{"compound": "tetragonal Sb2RuCoO6", "space_group": "P4mm", "system": "at 2 GPa", "method": "rev-vdW-DF2", "density of states within about 0.2 eV of the Fermi level [states/eV per atom]": 0.536, "spin polarisation near the Fermi level [%]": -36.48, "largest spin moment on one atom [μB]": 1.959}
{"compound": "trigonal RuPd2NiSi2", "space_group": "P3m1", "method": "PBEsol", "lattice constant a [Å]": 4.118, "lattice constant c [Å]": 5.295, "density [g/cm³]": 9.156, "mean distance to the nearest neighbour [Å]": 2.466}
{"compound": "rhombohedral GeSc2TiO6", "space_group": "R3", "method": "LDA", "remark": "doubtful", "hole mass (harmonic mean over directions) [m_e]": 5.760}
{"compound": "cubic YNbFe4", "space_group": "F-43m", "method": "PBEsol", "density of states within about 0.2 eV of the Fermi level [states/eV per atom]": 0.845, "spin polarisation near the Fermi level [%]": -17.80, "largest spin moment on one atom [μB]": 1.750}
{"compound": "Au3Ni3Sn2", "space_group": "P-6m2", "method": "MACE-MPA-0 (machine-learned potential)", "formation energy [eV/atom]": 0.01}
{"compound": "trigonal ScIn2B3N6", "space_group": "P31m", "method": "LDA", "hole mass (harmonic mean over directions) [m_e]": 1.537}
{"compound": "monoclinic Pd2Se3S", "space_group": "P2_1", "method": "WC", "remark": "doubtful", "density of states within about 0.4 eV of the Fermi level [states/eV per atom]": 0.231}
{"compound": "cubic Ca3PF3", "space_group": "Pm-3m", "method": "PBE", "lowest optical phonon at the zone centre (negative if imaginary) [cm⁻¹]": -146.0, "mean electronic relative permittivity": 3.518, "long-wavelength refractive index (mean over directions)": 1.876, "birefringence (extraordinary less ordinary index)": 0.000}
{"compound": "trigonal AlGaSb2", "space_group": "P3m1", "method": "LDA", "volume [Å³/atom]": 28.1}
{"compound": "NiGeSe2", "space_group": "P4mm", "method": "rVV10", "formation energy [eV/atom]": 0.00}
{"compound": "orthorhombic Cs2PbO3", "space_group": "Cmcm", "method": "HSE06@PBE", "calculated band gap [eV]": 3.00}
{"compound": "tetragonal Pb2HfNbO6", "space_group": "P4/mmm", "system": "+1.5% biaxial strain in the (001) plane, other dimensions held", "method": "PBEsol", "calculated band gap [eV]": 0.00}
{"compound": "Ba3PBi", "space_group": "P-6m2", "method": "PET-OMat-S (machine-learned potential)", "formation energy [eV/atom]": -0.77}
{"compound": "trigonal B2NP", "space_group": "P3m1", "method": "r2SCAN", "volume [Å³/atom]": 8.8}
{"compound": "orthorhombic HfTiSi4", "space_group": "Amm2", "system": "+0.75% uniaxial strain along [100]", "method": "revPBE", "volume [Å³/atom]": 15.7}
{"compound": "rhombohedral InGa3O6", "space_group": "R3", "system": "+2% biaxial strain in the (0001) plane", "method": "PET-OMAD-S+D3(BJ) (machine-learned potential)", "energy relative to the unstrained cell [meV/atom]": 10.26, "mean in-plane stress, positive in tension [GPa]": 7.872}